Simulation summary

orthorhombic AgAu2Hf3Zn6 (No. 71) by DFT (PBEsol) => density 12.40 g/cm³, mean distance to the nearest neighbour 2.707 Å, lattice constant a 4.486 Å, lattice constant b 6.327 Å, lattice constant c 13.49 Å, mean distance from Ag to its 8 nearest neighbours 2.781 Å